DFT results

* O vacancy with added N near the amorphous SiO₂/amorphous InGaZnO₄ interface, 2.2 Å into the amorphous InGaZnO4 from interface 2: HISS (remark: one site in one model; a metastable level in HSE06; the glass itself may hold the carrier; includes a wider rearrangement of the stack; an unsure charge correction; the same calculation in HSE06 missed its lab check) +2/+1 trap level above the valence band edge of amorphous InGaZnO₄ 2.57 eV